HSE06 predicts that In6Bi3Te2Se in C2/m has a N(E) within ~0.4 eV of EF of 0.334 states/eV per atom.
LDA (VWN) predicts that HfMo2PtS8 in C2/m has a N(E) within ~0.4 eV of EF of 0.507 states/eV per atom.
HISS predicts that CoPtNi2 in F222 (remark: doubtful: the cell isn't fully relaxed) has a N(E) within ~0.4 eV of EF of 0.265 states/eV per atom, a spin polarisation of the electronic states near the Fermi level of -28.70 % and a highest spin magnetic moment among all atomic sites of 2.331 μB.
AM05 gives Cs2CdBr in Cmcm a N(E) within ~0.4 eV of EF of 0.410 states/eV per atom.
r2SCAN predicts that W3CrSi2C6 in P3m1 has a N(E) within ~0.4 eV of EF of 0.387 states/eV per atom, a spin polarisation of the electronic states near the Fermi level of 18.95 % and a highest spin magnetic moment among all atomic sites of 2.099 μB.
PBEsol predicts that SnPb5Si2 in I-4 has a N(E) within ~0.4 eV of EF of 0.202 states/eV per atom.
HSE06 gives ZrTiRuN3 in P312 a N(E) within ~0.4 eV of EF of 0.316 states/eV per atom.
mBEEF gives Ag4BC in P4/mmm a N(E) within ~0.4 eV of EF of 0.453 states/eV per atom.
HSE06 gives Rh2PdAuNi4Ge4 in I4mm (+1.6% equibiaxial strain in (001), other strain components zero) a N(E) within ~0.4 eV of EF of 0.198 states/eV per atom, an E_strained − E_unstrained of 8.389 meV per atom and a mean in-plane stress (negative in compression) of 6.024 GPa.
PBEsol gives PrNiB2 in Amm2 a N(E) within ~0.4 eV of EF of 1.806 states/eV per atom and a highest spin magnetic moment among all atomic sites of 1.732 μB.
LDA gives MnCo3Al2 in P4/mmm a N(E) within ~0.4 eV of EF of 0.705 states/eV per atom, a spin polarisation of the electronic states near the Fermi level of 51.28 % and a highest spin magnetic moment among all atomic sites of 2.656 μB.
TM gives CoPt3Al4 in R3 a N(E) within ~0.4 eV of EF of 0.537 states/eV per atom.